* InTaO2 (R-3m, no. 166), P = 5 GPa: PBEsol theoretical band gap 0.00 eV
* KTlCl2 (P-3m1, no. 164): GW (G₀W₀@PBE) theoretical band gap 5.56 eV
* MgHfO3 (magnesium hafnate) (P4mm, no. 99), using the MgTiO3 cell parameters: GW (G₀W₀@PBEsol) theoretical band gap 3.46 eV
* ordered ZrS0.25Se1.75, two-dimensional crystal: HSE06 theoretical band gap 1.22 eV
* ZrTe2 (P-3m1), +0.75% biaxial strain in the (0001) plane: optB88-vdW theoretical band gap 0.00 eV
* TiNb2CN2 (Imm2), +1.5% uniaxial strain along [001]: PBE theoretical band gap 0.00 eV
* MgSn5O6 (P4mm, no. 99), under biaxial strain of +3% in the (001) plane, other dimensions fixed: HSE06@PBE theoretical band gap 1.69 eV
* WMo2 (C2/m, no. 12), biaxially strained by -1% in the (001) plane: PBE theoretical band gap 0.00 eV
* ordered RuP0.5As0.5 (Pmc21, no. 26), +6.75% [010]/[001] shear strain: PW91 theoretical band gap 0.00 eV
* ordered AlP0.5As0.25Sb0.25 (Pmm2, no. 25), P = 6 GPa: PBE+D3 theoretical band gap 0.33 eV
* HfTi6N7 (I4/mmm), +1% biaxial strain in the (001) plane: PBEsol theoretical band gap 0.00 eV
* BaTiO3 (barium titanate) (Pm-3m, no. 221), using the PbTiO3 cell parameters: GW (G₀W₀@PBE) theoretical band gap 3.19 eV; vs experiment: unstrained BaTiO3 (Pm-3m): band gap = 3.41 eV (thermal gap from high-temperature equilibrium conductivity (above 600 C), conductivity minimum vs PO2)